compound; space group; system; method; ⟨dNN⟩ [Å]; minimum distance from Cr to its nearest neighbors [Å]; maximum first-shell Cr–neighbour separation r_max [Å]
orthorhombic Ta11Cr; Cmmm; +1.6% biaxial (100) strain at constant perpendicular cell length; DFT-r2SCAN; 2.816; 2.784; 2.805